{"formula": "the reaction CH3C(CH)CH2* + O* → CH3C(CH)CH* + OH* on Mo(321)", "xc": "harmonic transition-state theory on RPBE//rev-vdW-DF2", "log10 of the forward rate constant in s⁻¹ (200 °C, per site at unit coverages)": 0.2, "log10 of the forward rate constant in s⁻¹ (300 °C, per site at unit coverages)": 2.4, "log10 of the forward rate constant in s⁻¹ (400 °C, per site at unit coverages)": 4.0, "log10 of the backward rate constant in s⁻¹ (300 °C, per site at unit coverages)": 2.7}
{"formula": "reaction Rh(C2H4)2(acac)* → Rh(CH3C(O)CHC(CH2)O)(C2H4)2* + H* on Rh(111)", "case": "acac: acetylacetonate", "xc": "harmonic transition-state theory on rev-vdW-DF2", "remark": "this method missed its lab check on barriers; it probably has a faster way to split", "log10 of the forward rate constant in s⁻¹ (200 °C)": 9.5, "log10 of the forward rate constant in s⁻¹ (300 °C)": 10.1, "log10 of the forward rate constant in s⁻¹ (400 °C)": 10.5, "log10 of the backward rate constant in s⁻¹ (300 °C, per site at unit coverages)": 5.2, "log10 of the reaction probability per collision from the gas (300 °C)": 0.0}
{"formula": "CH3C(C)OH(ads) → CH3CC(ads) + OH(ads) on Ru(0001)", "xc": "harmonic transition-state theory on rev-vdW-DF2", "remark": "this method missed its lab check on barriers", "log10 of the forward rate constant in s⁻¹ (200 °C)": 6.8, "log10 of the forward rate constant in s⁻¹ (300 °C)": 7.9, "log10 of the forward rate constant in s⁻¹ (400 °C)": 8.6, "log10 of the backward rate constant in s⁻¹ (300 °C, per site at unit coverages)": 3.2}
{"formula": "*Al(N(CH3)2)2 + *CuCl → *Al(N(CH3)2)2Cl + *Cu over θ-CuAl2(001) (Al-terminated)", "xc": "harmonic transition-state theory on rev-vdW-DF2", "remark": "this method missed its lab check on barriers; the barrier may be too low, as DFT didn't follow the whole path", "log10 of the forward rate constant in s⁻¹ (200 °C, per site at unit coverages)": 7.4, "log10 of the forward rate constant in s⁻¹ (300 °C, per site at unit coverages)": 8.5, "log10 of the forward rate constant in s⁻¹ (400 °C, per site at unit coverages)": 9.3}
{"formula": "elementary step SiH3F* → SiH2F* + H* on the Si-terminated (011) surface of MnP-type RhSi (axes b < a < c)", "xc": "harmonic transition-state theory on RPBE//rev-vdW-DF2", "remark": "no saddle was found on the path", "log10 of the forward rate constant in s⁻¹ (200 °C)": 11.7, "log10 of the forward rate constant in s⁻¹ (300 °C)": 12.3, "log10 of the forward rate constant in s⁻¹ (400 °C)": 12.7, "log10 of the backward rate constant in s⁻¹ (300 °C, per site at unit coverages)": 5.4, "log10 of the reaction probability per collision from the gas (300 °C)": -3.4}
{"formula": "reaction NiCp2* + O* → Ni(cyclo[CCHCHCHCH])(Cp)* + OH* on Ni(111)", "xc": "harmonic transition-state theory on RPBE//rev-vdW-DF2", "log10 of the forward rate constant in s⁻¹ (200 °C, per site at unit coverages)": 0.3, "log10 of the forward rate constant in s⁻¹ (300 °C, per site at unit coverages)": 2.5, "log10 of the forward rate constant in s⁻¹ (400 °C, per site at unit coverages)": 4.0, "log10 of the backward rate constant in s⁻¹ (300 °C, per site at unit coverages)": -5.6}
{"formula": "the reaction Ti(CH3CH(CH3)O)2* + H* → Ti(CH3CH(CH3)O)* + CH3CH(CH3)OH* on Si-terminated C54-TiSi2(111)", "xc": "harmonic transition-state theory on RPBE//rev-vdW-DF2", "remark": "the saddle is only one stage's, and another may be higher; DFT didn't follow the whole path", "log10 of the forward rate constant in s⁻¹ (200 °C, per site at unit coverages)": 2.3, "log10 of the forward rate constant in s⁻¹ (300 °C, per site at unit coverages)": 4.3, "log10 of the forward rate constant in s⁻¹ (400 °C, per site at unit coverages)": 5.7, "log10 of the backward rate constant in s⁻¹ (300 °C, per site at unit coverages)": 8.4}
{"formula": "BH3* + F* → BH2* + HF* on Ir(111)", "xc": "harmonic transition-state theory on optB88-vdW//rev-vdW-DF2", "remark": "the same calculation in rev-vdW-DF2 missed its lab check on barriers", "log10 of the forward rate constant in s⁻¹ (200 °C, per site at unit coverages)": 8.2, "log10 of the forward rate constant in s⁻¹ (300 °C, per site at unit coverages)": 9.1, "log10 of the forward rate constant in s⁻¹ (400 °C, per site at unit coverages)": 9.7, "log10 of the backward rate constant in s⁻¹ (300 °C, per site at unit coverages)": 8.2}
{"formula": "*NH3 + *Cl → *NH2 + *HCl on the mixed Co/Si-terminated CoSi2(110) surface", "xc": "harmonic transition-state theory on rev-vdW-DF2", "remark": "this method missed its lab check on barriers", "log10 of the forward rate constant in s⁻¹ (200 °C, per site at unit coverages)": 0.8, "log10 of the forward rate constant in s⁻¹ (300 °C, per site at unit coverages)": 2.8, "log10 of the forward rate constant in s⁻¹ (400 °C, per site at unit coverages)": 4.3, "log10 of the backward rate constant in s⁻¹ (300 °C, per site at unit coverages)": 8.5}
{"formula": "splitting of chemisorbed SiH2 into adsorbed SiH and a hydrogen adatom on Si-terminated MoSi2(112) with the tetragonal structure", "xc": "harmonic transition-state theory on optB88-vdW//rev-vdW-DF2", "remark": "the same calculation in rev-vdW-DF2 missed its lab check on barriers; the surface itself rearranges; no saddle, as the path falls straight to the products", "log10 of the forward rate constant in s⁻¹ (200 °C)": 5.6, "log10 of the forward rate constant in s⁻¹ (300 °C)": 6.8, "log10 of the forward rate constant in s⁻¹ (400 °C)": 7.7, "log10 of the backward rate constant in s⁻¹ (300 °C, per site at unit coverages)": 5.9}
{"formula": "SiCl3OH* → SiCl3* + OH* step on ruthenium/silicon-terminated CsCl-type RuSi(110)", "xc": "harmonic transition-state theory on RPBE//rev-vdW-DF2", "remark": "DFT didn't follow the whole path; the reactant is unbound in this method, so this means little", "log10 of the forward rate constant in s⁻¹ (200 °C)": 2.3, "log10 of the forward rate constant in s⁻¹ (300 °C)": 4.1, "log10 of the forward rate constant in s⁻¹ (400 °C)": 5.3}
{"formula": "ligand dissociation Al(N(CH3)2)2F(ad) → Al(N(CH3)2)F(ad) + N(CH3)2(ad) on Al3Ti(110) (Al-terminated)", "xc": "harmonic transition-state theory on rev-vdW-DF2", "remark": "this method missed its lab check on barriers", "log10 of the forward rate constant in s⁻¹ (200 °C)": 3.9, "log10 of the forward rate constant in s⁻¹ (300 °C)": 5.6, "log10 of the forward rate constant in s⁻¹ (400 °C)": 6.8, "log10 of the backward rate constant in s⁻¹ (300 °C, per site at unit coverages)": 5.9, "log10 of the reaction probability per collision from the gas (300 °C)": 0.0}
{"formula": "SiCH3* dissociation to CH3* + Si* at the (110) surface of tungsten", "xc": "harmonic transition-state theory on optB88-vdW//rev-vdW-DF2", "remark": "the same calculation in rev-vdW-DF2 missed its lab check on barriers", "log10 of the forward rate constant in s⁻¹ (200 °C)": -0.3, "log10 of the forward rate constant in s⁻¹ (300 °C)": 1.9, "log10 of the forward rate constant in s⁻¹ (400 °C)": 3.4, "log10 of the backward rate constant in s⁻¹ (300 °C, per site at unit coverages)": 3.4}
{"formula": "OCHNCHO* dissociation to CHNCHO* + O* at the (111) surface of copper", "xc": "harmonic transition-state theory on optB88-vdW//rev-vdW-DF2", "remark": "the same calculation in rev-vdW-DF2 missed its lab check on barriers", "log10 of the forward rate constant in s⁻¹ (200 °C)": -10.7, "log10 of the forward rate constant in s⁻¹ (300 °C)": -6.5, "log10 of the forward rate constant in s⁻¹ (400 °C)": -3.6, "log10 of the backward rate constant in s⁻¹ (300 °C, per site at unit coverages)": 9.8}
{"formula": "elementary step HCN* → CN* + H* on the N-terminated (10-11) surface of ε-phase TaN", "xc": "harmonic transition-state theory on rev-vdW-DF2", "remark": "this method missed its lab check on barriers", "log10 of the forward rate constant in s⁻¹ (200 °C)": 3.4, "log10 of the forward rate constant in s⁻¹ (300 °C)": 5.2, "log10 of the forward rate constant in s⁻¹ (400 °C)": 6.4, "log10 of the backward rate constant in s⁻¹ (300 °C, per site at unit coverages)": 4.1, "log10 of the reaction probability per collision from the gas (300 °C)": 0.0}
{"formula": "reaction Ti(N(CH3)2)2(NH2)* → Ti(N(CH3)2)2* + NH2* on N/Ti-terminated TiN(100)", "xc": "harmonic transition-state theory on RPBE//rev-vdW-DF2", "log10 of the forward rate constant in s⁻¹ (200 °C)": -2.9, "log10 of the forward rate constant in s⁻¹ (300 °C)": -0.3, "log10 of the forward rate constant in s⁻¹ (400 °C)": 1.5, "log10 of the backward rate constant in s⁻¹ (300 °C, per site at unit coverages)": 6.8}